{"formula": "MgY2Rh4P3", "sg": "C222", "xc": "HSE06", "density of states within about 0.4 eV of the Fermi level [states/eV per atom]": 0.297}
{"formula": "WRhPtNi", "sg": "I-4m2", "case": "zinc substitutional on platinum (ZnPt), 1/8 substitution", "xc": "PBEsol", "density of states within about 0.4 eV of the Fermi level [states/eV per atom]": 0.700}
{"formula": "layered LiMoO2", "sg": "R-3m", "case": "neutral Li vacancy, 28-atom cell", "xc": "r²SCAN+SOC", "remark": "doubtful: a reported test of magnetic order or of stability may not show what is said of it", "density of states within about 0.4 eV of the Fermi level [states/eV per atom]": 0.335}
{"formula": "TaSn3S8", "sg": "P-3m1", "xc": "BEEF-vdW", "density of states within about 0.4 eV of the Fermi level [states/eV per atom]": 0.189}
{"formula": "NiGaSn", "sg": "F-43m", "case": "indium substitutional on gallium (InGa), 1/8 substitution", "xc": "HSE06", "density of states within about 0.4 eV of the Fermi level [states/eV per atom]": 0.273}
{"formula": "BaCaMgZn", "sg": "F-43m", "case": "neutral magnesium-on-calcium antisite defect (MgCa), 32-atom supercell", "xc": "r²SCAN", "density of states within about 0.4 eV of the Fermi level [states/eV per atom]": 0.814}
{"formula": "CrPt6Au", "sg": "P4/mmm", "case": "neutral H interstitial, 32-atom cell", "xc": "r²SCAN+rVV10", "density of states within about 0.4 eV of the Fermi level [states/eV per atom]": 1.001, "spin polarisation near the Fermi level [%]": 26.81, "net spin moment of the cell [μB]": 11.17, "largest spin moment on one atom [μB]": 2.921}
{"formula": "Y2Pt4CuGe3", "sg": "P-4m2", "case": "neutral platinum self-interstitial (Pt_{i}), 30-atom supercell", "xc": "r²SCAN+SOC", "density of states within about 0.4 eV of the Fermi level [states/eV per atom]": 0.399}
{"formula": "VMoIr6", "sg": "P-6m2", "case": "Cu substituting for Ir (site 2 of 2), 8.33% Cu", "xc": "LDA", "density of states within about 0.4 eV of the Fermi level [states/eV per atom]": 0.627}
{"formula": "Sr3Pt4Zn4", "sg": "Immm", "case": "neutral zinc-on-platinum antisite defect (ZnPt) (3-fold site), 33-atom supercell", "xc": "r²SCAN", "density of states within about 0.4 eV of the Fermi level [states/eV per atom]": 0.350}
{"formula": "La4Cu3Bi8", "sg": "P-4m2", "case": "neutral copper vacancy (VCu) (site 2 of 3), 30-atom supercell", "xc": "r²SCAN+SOC", "density of states within about 0.4 eV of the Fermi level [states/eV per atom]": 0.377}
{"formula": "Fe2Pt3Ni3", "sg": "Pmmm", "case": "neutral boron interstitial (B_{i}), 32-atom supercell", "xc": "PBEsol", "density of states within about 0.4 eV of the Fermi level [states/eV per atom]": 0.943, "spin polarisation near the Fermi level [%]": -49.79, "net spin moment of the cell [μB]": 35.74, "largest spin moment on one atom [μB]": 3.080}